Calculated properties

Formula & Symmetry & Case & Functional & Remark & Result \\
\hline
(101)-oriented alpha-cristobalite SiO$_{2}$ with 4.9 Q3 Si-OH surface sites per nm² & - & band of the bend of OH bonded to Si (mixed with the Si-O stretch of OH bonded to Si; motion of the slab's own bonds; one mode per cell) at the reacting site before the step O-SiMe3* + SiH2(NEt2)2 → O-SiH2(NEt2)* + SiMe3(NEt2) (earlier: SiMe3(NMe2) binds at O-H and loses NMe2 as HNMe2), slab model with a cell area of 1.6 nm² & r2SCAN+rVV10 & - & share of the assigned vibration in the band 63 % \\
gas-phase reaction RuO(NH$_{2}$)F$_{3}$ + NH$_{3}$ → RuO(NH$_{2}$)$_{2}$F$_{2}$ + HF & - & - & transition-state theory with Eckart tunneling on PBE0-D3(BJ)//ωB97X-D3(BJ) & the same calculation in ωB97M-V missed its lab check on rates; overstated, as the saddle lies below the reactants & log10 of the high-pressure-limit rate constant (cm³ molecule⁻¹ s⁻¹) at 100 °C -11.3; log10 of the high-pressure-limit rate constant (cm³ molecule⁻¹ s⁻¹) at 200 °C -11.9; log10 of the high-pressure-limit rate constant (cm³ molecule⁻¹ s⁻¹) at 300 °C -12.2; log10 of the high-pressure-limit rate constant (cm³ molecule⁻¹ s⁻¹) at 400 °C -12.4 \\
a-InGaO (In:Ga = 1:1) & - & Ga atom (bonded to 4 O at 1.78 to 1.88 Å), undefected host, quenched structure no. 8 & LAK on r2SCAN geometries & such values missed their lab check; a learned potential made the glass & ⁷¹Ga NMR quadrupolar coupling parameter C_Q -11.7 MHz \\
cubic GaAs & - & Pt dopant on a Ga site, charge 0, spin 3/2, about Td symmetry, nucleus: As with 1 Pt at 2.44 Å and 3 Ga at 2.45 to 2.46 Å, 2.44 Å from the atom with the most spin, mean of 4 alike & HSE & the ground state is unsure; the isotropic part lacks core polarization; in a test radical the isotropic part was over 25% off the all-electron value & A$_{iso}$(⁷⁵As) 64.6 MHz; ⁷⁵As dipolar hyperfine coupling A$_{dip}$ (A∥ = A$_{iso}$ + 2A_dip) 22.5 MHz \\
Zr adsorbed on free-standing single-layer 2H-MoSe$_{2}$ & - & - & r2SCAN+rVV10 with spin–orbit coupling & the same atoms are lower as another defect; such values missed their lab check & ε(+1/0) − E$_{v}$ 0.82 eV; E$_{c}$ − ε(+1/0) 0.64 eV; (+1/0) transition level referenced to vacuum -4.66 eV; ε(0/−1) − E$_{v}$ 1.67 eV; E$_{c}$ − ε(0/−1) -0.21 eV; (0/-1) transition level referenced to vacuum -3.81 eV \\
gaseous SO2Cl2 & - & name: sulfuryl chloride & binary-encounter-Bethe (BEB) theory on G0W0 levels//ωB97X-D3(BJ) & this method missed its lab check & peak electron-impact total ionization cross section (TICS) 11.5 Å² \\
aqueous oxidation of the Si-P bond of Si(OH)3-PH2 (a cluster model of phosphorus-doped silicon) by peracetic acid & - & 1 M etchant, +3 explicit H2O, multi-step oxidation & LC-ωPBE-D3(BJ)/SMD//B3LYP-D4 & this method missed its lab check; in ωB97M-V/SMD it lies below a neighboring minimum, so is no barrier from that side & free-energy change from the separated reactants to the third transition state at 25 °C (breaking of the Si-P bond and transfer of 4 H) -310.6 kJ/mol \\
INT2 for aqueous NH$_{3}$-assisted Si–N hydrolysis of the Si3N4 model cluster Si(NHSiH$_{3}$)$_{2}$(NH$_{2}$)-NH$_{2}$ & - & 3 further explicit waters, etchant at 1 mol/L, associative path; at this point: adduct & B3LYP-D4/C-PCM & - & d(Si–N) for the bond to the leaving group 2.134 Å; internuclear separation R(Si–O) of the new bond 1.679 Å; ∠(new ligand–central atom–leaving group) 86 degrees \\
outward C diffusion at TiSi(210) (Si/Ti termination) & - & axes b < c < a, 1.0 C atoms/nm², from its most stable site 2.15 to 4.3 Å deep to that up to 2.15 Å deep & rev-vdW-DF2 & not checked against measurements & zero-point-exclusive overall barrier height 1.44 eV; barrier zero-point correction ΔZPE -0.02 eV; pre-exponential factor at 300 °C 7.4e+12 s⁻¹ \\
added nitrogen atom in amorphous W$_{64}$B$_{20}$N$_{16}$ & - & avg. across cells & r²SCAN & not checked against measurements; a site's energy may be too low, if the glass itself settled; a most stable site has a host atom moved to another place, and a lower one may have been missed; a cell of the glass isn't fully settled; the settled glass's own saddles weren't calculated, which makes the barrier unsure; exchange with the host's own atoms wasn't searched, and may be easier; a learned potential made the glass & ZPE correction to E$_{D}$ -0.02 eV \\
elementary step CHCHCCHCO* + * → CHCHCCH* + CO* on Ir(100) & - & - & optB88-vdW//rev-vdW-DF2 & not checked against measurements & energy change of the surface reaction, each species adsorbed on its own -1.00 eV \\
an intermediate of the gas-phase ligand exchange ReF6 + Al(CH3)2Cl → ReClF5 + Al(CH3)2F & - & doublet, with both the old and the new bonds & ωB97X-D3(BJ) & - & molar entropy at 298 K and 1 bar referenced to the isolated reactants -177.6 J/(mol K); Hirshfeld charge of the first reactant fragment -0.10 e; excess of spin-up over spin-down electrons on the first reactant's atoms 0.99 \\
SiCl$_{2}$F adsorbate on the Si/Ti-terminated Ti$_{5}$Si$_{3}$(0001) facet & - & - & rev-vdW-DF2 & the program warned about an electronic state & d(Si_ads–Ti_surf), shortest 2.60 Å; d(Cl_ads–Ti_surf), shortest 2.65 Å; r(F–Si) within the adsorbate 1.64 Å; r(Si–Cl) within the adsorbate 2.15 Å \\
β-Ga$_{2}$O$_{3}$ & C2/m, monoclinic & N dopant on an O site complexed with a Zn dopant on a Ga site, charge +2, spin 1, on the Ga site with 4 O at a mean 1.84 Å and the O site with 3 Ga at a mean 1.91 Å, about C1 symmetry & r2SCAN on HSE06 geometries & such values missed their lab check; the ground state is unsure; not corrected for spin contamination & axial ZFS D$_{SS}$ from the spin-spin interaction alone 37050 MHz; magnitude of the zero-field splitting parameter E (spin-spin contribution only) 167 MHz \\
TiSi2 & Cmcm & Ru migration by the vacancy mechanism, on Ti's site, paired with a vacancy of Ti, axes a < c < b & r²SCAN & not checked against measurements; an upper bound; activation energies built on it missed their lab check & activation energy for migration in the [100] direction 4.35 eV; upper-bound migration barrier for diffusion in the (010) plane 4.87 eV; highest transition-state energy among the impurity hops, referenced to the ground-state impurity–vacancy complex 3.62 eV \\
near-interface N-Ga3 dangling bond for HfO$_{2}$ on GaN(0001) & - & 1.2 Å into the GaN from interface 2, the N face, (000-1), of GaN against HfO2, total charge 0, reaction: N• + H2 → N-H + H & r²SCAN & one path at one site in one model; the released atom ends up bonded, not free; not checked against measurements & initial-state energy relative to the isolated neutral dangling bond and gas-phase H$_{2}$ 0.91 eV; TS energy referenced to the separated reactants, neutral dangling bond and gas-phase H$_{2}$ 1.15 eV \\